1. MoCoGe [F-43m]: r²SCAN volume 15 Å³ per atom
2. AgVF4 [I4_1md, No. 109]: r2SCAN+rVV10 net magnetic moment 0.0 μB per atom